First-principles data

PBE run on GeSi2O6 (#21) finished: atomic volume = 14.9 Å³ per atom
PBEsol run on TaWSe2S2, ultrathin sheet (remark: doubtful) finished: work function = 5.52 eV
PBE run on NaCl-type tin antimonide (remark: doubtful: the k-mesh, or the interpolation on it, may be too coarse) finished: DOS near EF (about ±0.2 eV) = 0.471 states/eV per atom, mean magnitude of the group velocity on the Fermi surface = 13.08 10⁵ m/s
PBE run on CaHfPd7Hg3 (#6) (remark: doubtful: it includes the strain energy of another functional's geometry) finished: E_form = -0.35 eV atom⁻¹
PBEsol run on WMo3 (#51), [001] axis strained by +3.6%, remaining dimensions unchanged finished: DOS near EF (about ±0.2 eV) = 0.599 states/eV per atom, elastic strain energy = 26.02 meV per atom, uniaxial normal stress (compression negative) = 15.18 GPa
PBEsol run on Nb3AsP2 (#8), biaxial ε∥ = +3%, (001) plane finished: first-shell As bond distance (max.) = 2.635 angstrom, strain component in the direction normal to (001) = -2.394 %
rSCAN run on ZrWAlC (#164), P3m1 site ordering, fraction of unlike pairs = 0% (remark: doubtful: it includes the strain energy of another functional's geometry) finished: energy relative to the P-6m2 ordering = 33.00 meV per atom
PBE run on Pb2HfSnO6 (#123) finished: calculated band gap = 2.00 eV
PBE+U run on TlMnTaO4 (#95) finished: atomic volume = 14.8 Å³ per atom
PBEsol run on Sr2NbTiO6 (P4/mmm), -1.5% biaxial strain in the (110) plane finished: atomic volume = 12.2 Å³ per atom
PBEsol run on HfMoN (#156) finished: softest optical mode frequency at q = 0 (negative if unstable) = 139.8 1/cm
LDA run on Co6PtNi (P-6m2) finished: DOS near EF (about ±0.2 eV) = 0.738 states/eV per atom, spin polarization ratio near the Fermi energy = -53.01 %, largest local magnetic moment (spin contribution) = 1.703 Bohr magnetons
r²SCAN run on hcp copper, biaxial ε∥ = +2.4%, (11-20) plane finished: softest optical mode frequency at q = 0 (negative if unstable) = 86.02 1/cm
r²SCAN run on RuRh (#166) (remark: doubtful: it includes the strain energy of another functional's geometry) finished: energy relative to the P2/m phase = 54.52 meV per atom
PBEsol run on Al4HfTiO10 (#38), +2.4% (001) biaxial strain, out-of-plane dimension fixed (remark: doubtful) finished: electron band mass = 3.74 m₀
SevenNet-l3i5 (machine-learned potential) run on Sr2PbNbO6 (Fm-3m) finished: softest optical mode frequency at q = 0 (negative if unstable) = -194.2 1/cm